Crystal, Space group, Method, Remark, Alloy formation enthalpy from the I4/mmm parent compounds TiAu3 and TiAg3 [meV atom⁻¹]
AuAg2Ti, Fmmm, DFT (r2SCAN), doubtful: the cell and its end members may not have kept one structure, -34.38